Calculated properties

r²SCAN+U+rVV10 predicts that Rb3K3CrBr8 [C2/m] has a formation energy of -1.75 eV per atom.

r²SCAN gives Ba<sub>5</sub>Zn [#123] a formation energy of -0.07 eV per atom.